Q: What does r2SCAN with semicore states give for an O atom (bonded to 3 In at 2.06 to 2.13 Å) in amorphous In2O3 (defect-free, melt-quenched sample 1) (remark: such values missed their lab check; a learned potential made the glass)?
A: The ¹⁷O quadrupole coupling C_Q (eQV_zz/h) is 4.34 MHz.

Task: estimate the PBEsol ΔSCF on HSE06 geometries result for a Si atom (bonded to 4 O at 1.59 to 1.69 Å; 5.5 Å from the defect's centre; 1.2 Å into the amorphous SiO2 from the interface) at interstitial H (charge +1; 0.4 Å into the amorphous SiO2 from the interface) in a stack of HfO2 (monoclinic, (001) orientation) on SiO2 (amorphous) (remark: atoms' shifts narrowly missed their lab check; one small model of the interface; the frozen core made Si's shifts 12% too large in test molecules).
Answer: Si 2p core-electron binding energy shift (ΔCEBE), zeroed at the interior average of the amorphous SiO2 film without the defect 0.01 eV, initial-state contribution to the Si 2p core-level shift relative to the mean line position inside defect-free amorphous SiO2 0.42 eV and core-hole relaxation contribution to the Si 2p chemical shift vs. the defect-free a-SiO2 interior average -0.41 eV

Q: What does RPBE//r2SCAN+rVV10 give for NH2/NH3-terminated AlN(0001) (3:1, one ligand on every top Al) after NH2-to-Cl exchange at 1.0 sites/nm² (1.00 nm² surface cell) (remark: the polar slab has an unscreened field)?
A: The vacuum level shift relative to the unmodified surface, referenced to the electrostatic potential deep in the slab is 0.51 eV.

Task: estimate the r2SCAN+rVV10 result for the reaction HfCl4 → HfCl3* + Cl* at a full inhibitor layer of pyrrole (bound by pyrrole → C4H4N* + ½ H2; 4.0 per nm²), less one molecule per cell, on clean (111) surface of copper (1.48 nm² supercell) (remark: an unconfirmed saddle; the inhibitors move aside, over an unknown barrier).
Answer: net Bader charge of the reacting Hf atom at the TS 2.27 e and net Bader charge of the reacting Cl atom at the TS -0.61 e

Task: estimate the transition-state theory on optB88-vdW//r2SCAN+rVV10 result for HfCl4 adsorbed on a full inhibitor layer of pyrrole (bound by pyrrole + OH* → C4H4N* + H2O; 3.3 per nm²), less one molecule per cell, on non-crystalline HfO2 with 6.7 surface OH groups per square nanometer (in-plane cell area 1.19 nm², pressure of the gas 10 Pa) (remark: not checked against measurements; one patch of a glass that a learned potential made; with estimated vibrations).
Answer: log10 of the fractional coverage of physisorbed or chemisorbed intact molecules in equilibrium with the gas at 250 °C, not counting reactions 0.0

Task: estimate the RPBE ΔSCF on r2SCAN+rVV10 geometries result for a C atom (bonded to 3 H and C) of intact adsorbed acetic acid on pristine ruthenium (0001) substrate (0.99 nm⁻² coverage) (remark: not checked against measurements; the hole is probably overscreened in this small cell; a charge-transfer final state, so the main line may lie higher).
Answer: C 1s binding energy shift with respect to C bound to 3 H and another C in gaseous AcOH (adsorbate-free surface's work function added) -0.72 eV

Q: What does ωB97M-V/C-PCM//B3LYP-D4 give for Si–Si bond breaking by HF attack on Si(SiH3)F2-SiH3 in water (cluster model for Si) (microsolvated by 4 extra waters, 1 mol/L etchant, associative route) (remark: this method missed its lab check; the change with temperature is unreliable)?
A: The log10 of the pseudo-first-order Eyring rate constant per bond in s⁻¹ at 80 °C and 1 mol/L etchant is 0.6.

Task: estimate the HISS result for a Si dangling bond (backed by three O) near the interface of SiO2 on Si(001) (model 2) (2.6 Å into the amorphous SiO2 from interface 1, total charge 0, reaction: Si-H + HF → Si-F + H2) (remark: one path at one site in one model; not checked against measurements).
Answer: E(initial) w.r.t. isolated passivated site (q = 0) + gas-phase HF -0.16 eV, TS energy vs. isolated neutral passivated site + HF(g) 1.56 eV, energy of the final configuration relative to an isolated uncharged passivated centre and one HF molecule in vacuum -1.34 eV and reaction energy referenced to isolated reactants, with the products fully separated -1.38 eV